A Zn atom (bonded to 4 O; 3.91 Å from the defect) at interstitial H (charge -1; as a hydroxyl; nearest metals Ga at 2.3 Å, Ga at 2.3 Å, Zn at 2.4 Å, Zn at 2.5 Å and In at 3.2 Å) in amorphous InGaZnO4 (cooled at 270 K/ps) was studied in r²SCAN (remark: such values missed their lab check; a learned potential made the glass; metals trap two of the electrons, and in HSE06 such forms are almost never as stable as charge +1; includes a lasting rearrangement of the glass), where its QCC C_Q for Zn-67 equals -30.1 MHz and its quadrupole asymmetry parameter η equals 0.24.